DFT results

According to r2SCAN+rVV10, the reaction SiH3(g) + H* → SiH4(g) (abstraction by a radical) at a surface C atom on C(111):H diamond (surface cell area 0.88 nm²) has a transition-state Bader charge of the reacting C atom of -0.09 e, a transition-state Bader charge of the reacting H atom of -0.46 e and a transition-state Bader charge of the reacting Si atom of 2.52 e.